DFT results

compound & case & functional & remark & result \\
\hline
freestanding (111)-oriented monoclinic HfO$_{2}$ (P21/c) thin film with a thickness of 5 cation layers & 1 added O (peroxo) per side per 49 Å² cell & r2SCAN+rVV10 & not checked against measurements & mean bond length of peroxide O bound to 1 cation (at the surface) 2.13 Å; mean Bader charge of peroxide O bound to 1 cation (at the surface) -0.65 e; mean bond length of peroxide O bound to 2 cations (at the surface) 2.14 Å; mean Bader charge of peroxide O bound to 2 cations (at the surface) -0.74 e \\
Hhfac adsorbed on Rh(111) & Hhfac: hexafluoroacetylacetone (enol) & r2SCAN+rVV10//rev-vdW-DF2 & the same calculation in rev-vdW-DF2 missed its lab check on binding energies; the slab's lower magnetic state isn't used & harmonic free energy of adsorption at 10 Pa and 200 °C -1.06 eV; harmonic free energy of adsorption at 10 Pa and 300 °C -0.75 eV; harmonic free energy of adsorption at 10 Pa and 400 °C -0.44 eV \\